Calculated properties

crystal & symmetry & system & theory & remark & result \\
\hline
BMe3 adsorbed on α-cristobalite SiO2(101) with 2.4 OSiMe3 and 2.4 OH per nm² & - & associative (non-dissociative) adsorption at 0.61 nm⁻² & rev-vdW-DF2//r²SCAN+rVV10 & not checked against measurements; one of several forms of this termination & adsorption energy E$_{ads}$ (negative = exothermic) -0.39 eV \\
amorphous phase of In-Ga-Zn-O with 1:1:2 cation stoichiometry & - & O vacancy (charge +1; the missing O was bonded to 2 In and 2 Zn; nearest metals Zn at 1.7 Å, In at 2.3 Å, In at 2.8 Å, Zn at 3.1 Å and Ga at 3.1 Å) & DFT (r2SCAN) & not checked against measurements; a learned potential made the glass; it may ionize in a larger cell; this form is never the stable one in HSE06 & standard deviation of the full EPR spectrum due to In, Ga and H hyperfine splittings 255.2 mT; standard deviation of the complete electron paramagnetic resonance line shape from hyperfine coupling to all indium, gallium and hydrogen nuclei but the single largest contributor 26.4 mT; unpaired-spin participation ratio relative to the cell size (about 160 atoms) 0.078 \\
polar dissociation of an isolated ZrOF molecule to ZrF⁺ and O⁻ by electron impact & - & - & B2GP-PLYP-D3(BJ)//ωB97X-D3(BJ) & not checked against measurements & thermodynamic threshold energy at 0 K 13.17 eV \\
a-InGaZnO$_4$ obtained at a quenching rate of 270 K ps⁻¹ & - & O atom (neighbours Ga at 1.87 Å (which has 4 O), Zn at 2.04 Å (3 O), Zn at 2.06 Å (4 O), In at 2.18 Å (6 O); 2.69 Å from the defect) at interstitial H (charge -1; as H on metal; nearest metals Zn at 1.6 Å, Zn at 2.0 Å, In at 2.7 Å, Ga at 2.8 Å and Zn at 3.1 Å) & r²SCAN ΔSCF & not checked against measurements; a learned potential made the glass; usually not the lowest form at this charge; includes a lasting rearrangement of the glass; without the cell's charged background, about 0.2 eV higher per unit of positive charge & E$_B$(O 1s) − ⟨E$_B$(O 1s, defect-free film)⟩ -0.13 eV \\
the aqueous cleavage of the Ge-Sn bond of GeH3-SnH3 (a cluster model of GeSn) by water & - & 3 further explicit waters, in pure water, direct path with no adduct & r²SCAN-D4/SMD//B3LYP-D4 & this method missed its lab check & G$_{rel}$ of the reactant complex (RC) at 25 °C, with the infinitely separated reactants set to zero 20.6 kJ/mol; ΔG(separated reactants → intermediate) at 25 °C, with the bond cleaved and a new substituent on the central atom 116.7 kJ/mol; Gibbs free energy of the second transition state (H transfer) relative to the separated reactants at 25 °C 124.4 kJ/mol; ΔG$_{PC}$ relative to isolated reactants (T = 25 °C) 50.6 kJ/mol \\
SiClI(a) → SiCl(a) + I(a) on the Si-terminated (111) face of TiSi$_2$, Strukturbericht C54 & - & - & RPBE//rev-vdW-DF2 & not checked against measurements & Δ$_r$E for separately adsorbed species -0.03 eV \\
amorphous In-Ga-Zn oxide (In:Ga:Zn = 1:1:4) & - & O vacancy (charge +1; the missing O was bonded to 1 In and 3 Zn; nearest metals Zn at 1.7 Å, Zn at 1.7 Å, Zn at 1.9 Å, In at 2.4 Å and Ga at 3.6 Å) & LAK on r²SCAN geometries & not checked against measurements; a learned potential made the glass; this form is never the stable one in HSE06 & standard deviation of the full EPR spectrum due to In, Ga and H hyperfine splittings 8.0 mT; standard deviation of the complete electron paramagnetic resonance line shape from hyperfine coupling to all indium, gallium and hydrogen nuclei but the single largest contributor 4.6 mT; unpaired-spin participation ratio relative to the cell size (about 160 atoms) 0.074 \\
BaPtIn$_2$ & Cmcm & at the r2SCAN equilibrium geometry, lattice constants ordered a < c < b & r²SCAN + SOC & - & ballistic-limit conductance per cross-sectional area, current crossing the (111) plane 0.330 ×10¹⁵ S/m² \\